First-principles data

1. metathesis reaction BHBr<sub>2</sub> + AlH<sub>3</sub> → BH<sub>2</sub>Br + AlH<sub>2</sub>Br in the gas phase: CCSD(T)//ωB97X-D3(BJ) (remark: not checked against measurements) reaction enthalpy at 298 K -85.4 kJ/mol
2. reaction of Ga(C<sub>2</sub>H<sub>5</sub>)<sub>3</sub> with HBr to form Ga(C<sub>2</sub>H<sub>5</sub>)<sub>2</sub>Br and C<sub>2</sub>H<sub>6</sub> in the gas phase: CCSD(T)//ωB97X-D3(BJ) reaction enthalpy at 298 K -165.7 kJ/mol
3. the gas-phase addition W((CH3)3CN)2(N(CH3)2)2 + H2 → WH((CH3)3CNH)((CH3)3CN)(N(CH3)2)2: PBE0-D3(BJ)//ωB97X-D3(BJ) (remark: not checked against measurements) reaction enthalpy at 298 K 17.7 kJ/mol
4. gas-phase protonolysis of the hfac ligand of Ir(hfac)(CO)<sub>2</sub> by HCl, forming IrCl(CO)<sub>2</sub> and Hhfac, Hhfac: hexafluoroacetylacetone (enol), hfac: hexafluoroacetylacetonate: PW6B95-D3(BJ)//ωB97X-D3(BJ) (remark: the same calculation in ωB97M-V missed its lab check on transition metals' reaction enthalpies) reaction enthalpy at 298 K 85.1 kJ/mol
5. vapour-phase ligand metathesis Pt(CH<sub>3</sub>)<sub>2</sub>(1,5-C8H12) + Al(C<sub>2</sub>H<sub>5</sub>)<sub>3</sub> → Pt(C<sub>2</sub>H<sub>5</sub>)(CH<sub>3</sub>)(1,5-C8H12) + Al(C<sub>2</sub>H<sub>5</sub>)<sub>2</sub>(CH<sub>3</sub>), cod: 1,5-cyclooctadiene: PBE0-D3(BJ)//ωB97X-D3(BJ) (remark: not checked against measurements) reaction enthalpy at 298 K -8.2 kJ/mol
6. the gas-phase protolysis HfF4 + PH3 → Hf(PH2)F3 + HF: r²SCAN-D4//ωB97X-D3(BJ) (remark: the same calculation in ωB97M-V missed its lab check on transition metals' reaction enthalpies) reaction enthalpy at 298 K 167.7 kJ/mol
7. gas-phase ligand exchange Ru(Me-amd)2(CO)2 + SiH2I2 → Ru(Me-amd)I(CO)2 + SiH2IN(C(CH3)(NCH3))(CH3), Me-amd: N,N'-dimethylacetamidinate: PBE0-D3(BJ)//ωB97X-D3(BJ) (ωB97X-V for some structures) (remark: not checked against measurements) reaction enthalpy at 298 K -14.4 kJ/mol
8. metathesis reaction Al(C<sub>2</sub>H<sub>5</sub>)<sub>3</sub> + SiCl(CH<sub>3</sub>)<sub>3</sub> → Al(C<sub>2</sub>H<sub>5</sub>)<sub>2</sub>Cl + Si(CH<sub>2</sub>CH<sub>3</sub>)(CH<sub>3</sub>)<sub>3</sub> in the gas phase: PBE0-D3(BJ)//ωB97X-D3(BJ) (remark: not checked against measurements) reaction enthalpy at 298 K -67.1 kJ/mol
9. metathesis reaction ScBr<sub>3</sub> + BCl<sub>3</sub> → ScBr<sub>2</sub>Cl + BBrCl<sub>2</sub> in the gas phase: ωB97M-V//ωB97X-D3(BJ) (remark: not checked against measurements) reaction enthalpy at 298 K 12.2 kJ/mol, Gibbs energy of reaction at 100 °C and 1 bar 4.4 kJ/mol, Gibbs energy of reaction at 200 °C and 1 bar 2.2 kJ/mol, Gibbs energy of reaction at 300 °C and 1 bar -0.1 kJ/mol, Gibbs energy of reaction at 400 °C and 1 bar -2.4 kJ/mol
10. gas-phase reaction ReF6 + H2O2 → Re(OOH)F5 + HF: ωB97M-V//ωB97X-D3(BJ) (remark: this method missed its lab check on transition metals' reaction enthalpies; strong spin-orbit coupling is left out) reaction enthalpy at 298 K -18.2 kJ/mol, Gibbs energy of reaction at 100 °C and 1 bar -13.9 kJ/mol, Gibbs energy of reaction at 200 °C and 1 bar -12.7 kJ/mol, Gibbs energy of reaction at 300 °C and 1 bar -11.6 kJ/mol, Gibbs energy of reaction at 400 °C and 1 bar -10.6 kJ/mol
11. exchange reaction Sn(CH3)4(g) + AlCl3(g) → Sn(CH3)3Cl(g) + Al(CH3)Cl2(g): ωB97M-V//ωB97X-D3(BJ) (remark: not checked against measurements) reaction enthalpy at 298 K 7.4 kJ/mol, Gibbs energy of reaction at 100 °C and 1 bar -2.5 kJ/mol, Gibbs energy of reaction at 200 °C and 1 bar -4.8 kJ/mol, Gibbs energy of reaction at 300 °C and 1 bar -7.0 kJ/mol, Gibbs energy of reaction at 400 °C and 1 bar -9.2 kJ/mol
12. isolated-molecule (gas-phase) reaction Mo(N(CH<sub>3</sub>)<sub>2</sub>)4 + HCOOH → Mo(N(CH<sub>3</sub>)<sub>2</sub>)3(HCOO) + HN(CH<sub>3</sub>)<sub>2</sub>: PBE0-D3(BJ)//ωB97X-D3(BJ) (remark: the same calculation in ωB97M-V missed its lab check on transition metals' reaction enthalpies) reaction enthalpy at 298 K -42.8 kJ/mol
13. gas-phase ligand exchange Mo(allyl)Cp(CO)2 + AlH(CH<sub>3</sub>)<sub>2</sub> = MoHCp(CO)2 + Al(CH<sub>2</sub>CHCH<sub>2</sub>)(CH<sub>3</sub>)<sub>2</sub>: r²SCAN-D4//ωB97X-D3(BJ) (remark: not checked against measurements) reaction enthalpy at 298 K 127.6 kJ/mol
14. metathesis reaction TaHCl<sub>4</sub> + AlH<sub>3</sub> → TaH<sub>2</sub>Cl<sub>3</sub> + AlH<sub>2</sub>Cl in the gas phase: PBE0-D3(BJ)//ωB97X-D3(BJ) (remark: not checked against measurements) reaction enthalpy at 298 K -16.5 kJ/mol
15. gas-phase protolysis WH2Cp2 + HBr → WH2CpBr + CpH: PBE0-D3(BJ)//ωB97X-D3(BJ) (remark: the same calculation in ωB97M-V missed its lab check on transition metals' reaction enthalpies) reaction enthalpy at 298 K 120.5 kJ/mol
16. the gas-phase protolysis YCp3 + HI → YCp2I + CpH: PBE0-D3(BJ)//ωB97X-D3(BJ) (remark: the same calculation in ωB97M-V missed its lab check on transition metals' reaction enthalpies) reaction enthalpy at 298 K -54.0 kJ/mol